DFT results

| formula | space group | functional | average volume per atom [Å3/atom] |
|---|---|---|---|
| LaCr2P2 | I4/mmm | DFT-PBEsol | 16 |